First-principles data

GGA-PBE predicts that Ge5Si3 (space group P3m1) (under 4 GPa) has a unit cell dimension a of 3.919 Å, a c-axis length of 12.88 Å, a ρ of 4.336 g/cm³, a mean NN distance of 2.392 Å, a smallest first-neighbour distance of silicon of 2.358 Å and a longest Si–neighbour distance in the first coordination sphere of 2.399 Å.
DFT-LDA gives a sheet of WMo3S8 (ε_biax = +0.8% in plane) a strain energy of 1.702 meV/atom and a mean normal membrane stress (tension positive) of 1.420 N/m.
PET-OMat-S (machine-learned potential) predicts that Al2PAs (space group R3m) ((0001) in-plane biaxial strain of +1.2%) has an atomic volume of 22.6 Å^3/atom.
GGA-PBEsol predicts that NiPtTi2Si2 (space group Pmn2_1) ((010) in-plane biaxial strain of -0.75%) has a calculated Eg of 0.00 eV.
GGA-PBEsol gives Al4TaTi (space group Amm2) (-1% strain applied along the [010] axis) a calculated Eg of 0.00 eV.
PBE+D3(BJ) predicts that ReMoS2Se2 (space group P3m1) has a ρ of 7.675 g/cm³, a mean NN distance of 2.438 Å, a unit cell dimension a of 3.185 Å, a c-axis length of 12.42 Å and a mean distance between the molybdenum site and the 6 closest atoms of 2.461 Å.
r2SCAN+D4 gives Mg3SeTe2 (space group P3m1) (+0.5% biaxial strain in the (0001) plane) a strain energy of 0.335 meV/atom and a mean biaxial stress (tension positive) of 0.375 GPa.
GGA-PBE predicts that a sheet of BiSnSbTe4 (ε_biax = +3% in plane) has a strain energy of 11.73 meV/atom and a mean normal membrane stress (tension positive) of 2.514 N/m.
vdW-DF-C09 gives AlCoNi (space group F-43m) ((001) in-plane biaxial strain of -2.25%) a magnetic moment per atom of 0.35 μ_B/atom.
GGA-PBE predicts that TiMg2SiO6 (space group R3) (+3% uniaxial deformation along [0001], cell otherwise fixed) has a frequency of the lowest Γ-point optical mode (negative values denote imaginary frequencies) of 206.3 cm⁻¹.
PET-OMat-S+D3(BJ) (machine-learned potential) predicts that AlGa2BP4 (space group Pm) has an atomic volume of 17.8 Å^3/atom.
SevenNet-l3i5 (machine-learned potential) predicts that Zn2Pb2SSe3 (space group Pm) has a formation energy of -0.57 eV/atom.